Computed values

Crystal  System  Theory  Remark  Lattice thermal conductivity κL at 300 K for a boundary mean free path of 20 nm [W/m·K]  Lattice thermal conductivity κL at 300 K for a boundary mean free path of 100 nm [W/m·K]  Lattice thermal conductivity κL at 300 K for a boundary mean free path of 1000 nm [W/m·K]
4H-SiC  Pb_{Si}, 4H, Si(h) site, neutral defects at 1×10²⁰ cm⁻³, directionally averaged  PBEsol (partly with r2SCAN force constants) + T-matrix and Boltzmann transport  the same calculation in r2SCAN missed its lab check; from a small supercell, whose images affect the defect strongly  25.6  55.1  84.1